DFT results

| Compound | Symmetry | System | Theory | Remark | Result |
|---|---|---|---|---|---|
| SiO2 | - | recoiling O atom, α-quartz structure, bonded to 2 Si, 180-atom cell at 0 K, kicked about 3° off [11-20], 22° from pointing at a bonded neighbour, on a line that passes 0.3 Å from the O atom 4.9 Å ahead, one trajectory after a recoil of 39.1 eV | r2SCAN molecular dynamics | - | PE at 2.59 fs, referenced to the perfect lattice 10.80 eV; PE at 3.66 fs, referenced to the perfect lattice 18.55 eV; PE at 5.53 fs, referenced to the perfect lattice 12.64 eV; PE at 8.81 fs, referenced to the perfect lattice 8.84 eV; PE at 13 fs, referenced to the perfect lattice 12.24 eV; PE at 18.38 fs, referenced to the perfect lattice 13.47 eV |
| alumina | - | struck O lattice atom, corundum structure, PKA coordinated by 4 Al, 190-atom supercell at 0 K, recoil direction [-0.57 1 -0.43 -0.25], 48° from the direction to a bonded neighbor, impact parameter 1.1 Å with the O atom 4.5 Å ahead, single trajectory, PKA energy 32.6 eV | PBEsol on r2SCAN geometries | not checked against measurements | max. PE over trajectory frames (perfect lattice taken as zero) 22.94 eV |
| silicon carbide | P6<sub>3</sub>mc | struck C lattice atom, 4H polytype, on one of the polytype's inequivalent sites, bonded to 4 Si, 192-atom cell at 0 K, kicked about 3° off [11-20], 36° from pointing at a bonded neighbour, on a line that passes 0.2 Å from the C atom 3.1 Å ahead, one trajectory after a recoil of 20.6 eV | r2SCAN meta-GGA | not checked against measurements | max. PE over trajectory frames (perfect lattice taken as zero) 17.75 eV |
| Si | Fd-3m | recoiling Si atom, bonded to 4 Si, 144-atom cell at 0 K, kicked along [0.29 0 -1], 44° from pointing at a bonded neighbour, on a line that passes 1.4 Å from the Si atom 4.3 Å ahead, one trajectory after a recoil of 24.8 eV | r2SCAN meta-GGA | not checked against measurements | max. PE over trajectory frames (perfect lattice taken as zero) 19.86 eV |